DFT results

In2 Li1 Ru1 [Fm-3m, no. 225], 99Ru Mössbauer effect
functional: DFT (r2SCAN)
ruthenium isomer shift referenced to metallic ruthenium: -0.53 mm/s
Ru quadrupole coupling constant: 0.00 mm/s

Rb2Ag2SnCl6 [C2/m]
functional: r²SCAN+rVV10
electron DOS mass mde: 0.74 mₑ
conduction-band effective DOS at 300 K: 1.6e+19 cm^-3
gap to the next-higher conduction band: 0.83 eV
mh*: 1.0 mₑ
hole DOS mass mdh: 1.8 mₑ
effective DOS Nv (T = 300 K): 6e+19 cm^-3

KBSe3 [Cc]
functional: r²SCAN+rVV10
conduction-band effective mass: 1.70 mₑ

Fe1 Hf3 N1 [Cmcm, no. 63]
functional: DFT (r2SCAN)
V/N: 15.6 Å3/atom

Cu1 Ga1 Ir1 Rh1 [F-43m, no. 216]
functional: DFT (r2SCAN)
imaginary part of the interband dielectric function at 0.5 eV: 34
imaginary part of the interband dielectric function at 0.75 eV: 41
imaginary part of the interband dielectric function at 1 eV: 27
imaginary part of the interband dielectric function at 1.25 eV: 17
imaginary part of the interband dielectric function at 1.5 eV: 13
imaginary part of the interband dielectric function at 2 eV: 18

PrPtSn [P-62m]
functional: DFT (r2SCAN)
average imaginary part of the interband relative permittivity (800–2500 nm): 21

quadruple perovskite CaCu3Mn4O12 [Im-3]
functional: hybrid DFT (HSE06)
maximum absolute site-projected moment within Mn spheres: 2.61 Bohr magnetons
maximum absolute site-projected moment within Cu spheres: 0.72 Bohr magnetons

In2 Sc3 Te6 [C2/m, no. 12]
functional: r²SCAN+rVV10
computed E_gap: 0.00 eV

Ge2 In1 Pr2 [P4/mbm, no. 127]
functional: DFT (r2SCAN)
formation energy: -0.83 eV/atom

Al1 Au1 Y1 [P-6m2, no. 187]
functional: DFT (r2SCAN)
DOS at EF: 0.35 per eV per atom

Hf1 Mo1 V4 [F-43m, no. 216]
functional: DFT (r2SCAN)
Hf 5d PDOS per atom integrated over occupied states: 3.1
mean energy of the filled hafnium 5d states measured from the Fermi level: -1.39 eV
V 3d PDOS per atom integrated over occupied states: 4.0
mean energy of the filled vanadium 3d states measured from the Fermi level: -1.15 eV
Mo 4d PDOS per atom integrated over occupied states: 5.3
mean energy of the filled molybdenum 4d states measured from the Fermi level: -1.46 eV

CH8N4O4S [P-1]
functional: r²SCAN+rVV10
formation energy relative to the convex hull: 97 meV atom⁻¹
cohesive energy of the solid: 4.01 eV/atom
theoretical density: 1.88 g/cm^3

HgCd2Se2S [Cmc21]
functional: r²SCAN+rVV10
S 3p PDOS per atom integrated over occupied states: 5.1
sulfur 3p band centre (filled states only, valence band top at zero): -2.48 eV

Cl6 In1 Mg1 Pu1 [P-31c, no. 163]
functional: r²SCAN+rVV10
μ_Pu: 4.71 Bohr magnetons

Ag4 Ba1 In4 [P4_2/nmc, no. 137]
functional: DFT (r2SCAN)
formation energy: -0.23 eV/atom

La6 O2 Sn3 [I4/mmm, no. 139]
functional: DFT (r2SCAN)
DOS at EF: 0.49 per eV per atom

BaGe3Se4 [Pm]
functional: r²SCAN + SOC
VB spin splitting: 36 meV
valence-band spin-splitting constant: 0.48 eV Å
CB spin splitting: 9 meV
conduction-band spin-splitting coefficient α: 0.36 eV Å

Br6 Cs2 Hg1 In2 [P-1, no. 2]
functional: r²SCAN+rVV10
computed E_gap: 2.64 eV

MgPdPt6 [P4/mmm]
functional: DFT (r2SCAN)
palladium 4d density of states at the Fermi energy per eV per palladium atom: 1.02
platinum 5d density of states at the Fermi energy per eV per platinum atom: 1.06

CaZn2 [Imma]
functional: DFT (r2SCAN)
lightness (L*): 86
a*: 0.00
color parameter b*: 3
CIELAB chroma: 3

Ca1 Sn1 Sr1 Zn1 [F-43m, no. 216]
functional: DFT (r2SCAN)
bulk modulus B: 35 GPa

ErPd2Si [Pnma]
functional: DFT (r2SCAN)
real part of the dielectric constant at a wavelength of 633 nm: 3.7
absorptive part ε2 of the complex permittivity for 633 nm light: 23

Ge8 Ru1 Y4 [Pmm2, no. 25]
functional: DFT (r2SCAN)
Bader partial charge averaged over Y sites: 1.66 e
Bader partial charge averaged over Ru sites: -0.97 e
Bader partial charge averaged over Ge sites: -0.71 e

Ga1 N1 Si1 Y4 [Cmcm, no. 63]
functional: DFT (r2SCAN)
formation energy: -1.01 eV/atom